DFT results

We ran transition-state theory on optB88-vdW//r2SCAN+rVV10 on the reaction Ru(cymene)(chd) → Ru(cymene)* + chd (Ru(cymene)(chd) = (1,3-cyclohexadiene)(p-cymene)ruthenium) on a-TiO2 slab with 4.1 surface OH per nm² (1.46 nm² periodic slab, gas held at 10 Pa) (remark: r2SCAN+rVV10 missed its lab check on sticking probabilities; a higher saddle may lie on the way; a lower path may exist; a spin crossing wasn't calculated; one patch of a glass that a learned potential made; the saddle covers only part of the step; with estimated vibrations) and found that its log10 of the surface reaction rate constant relative to the adsorbed state, k in s⁻¹, T = 250 °C is -3.9.